* amorphous InGaZnO4 generated with a cooling rate of 3 K/ps, O atom (bonded to 1 In and 4 Zn; 3.52 Å from the defect) at an O vacancy (charge 0; the missing O was bonded to 2 In and 1 Zn; nearest metals Zn at 1.6 Å, In at 1.9 Å, In at 1.9 Å, Ga at 3.3 Å and Zn at 3.6 Å): r²SCAN (remark: such values missed their lab check; a learned potential made the glass) ¹⁷O quadrupole coupling constant (C_Q) -2.47 MHz, electric-field-gradient (EFG) asymmetry η 0.81